1. RuH<sub>2</sub>(PF<sub>3</sub>)<sub>4</sub> on the (0001) surface of ruthenium precovered with 10.1 hydrogen atoms per nm², slab cell with a surface area of 1.59 nm²: rev-vdW-DF2 (remark: an adsorbed state may be short-lived; it may split as it lands; the search may have missed a lower arrangement of the layer) longest Ru-P bond length within the adsorbate 2.26 Å, longest F-P bond length within the adsorbate 1.58 Å, Ru-H bond length within the adsorbate 1.65 Å